Calculated properties

- rhombohedral FeCoF6 (space group R-3): r²SCAN+rVV10 net magnetic moment 0.12 μB/atom
- orthorhombic Rb2CsNbO4 (space group Ama2): HSE06 calculated band gap 4.64 eV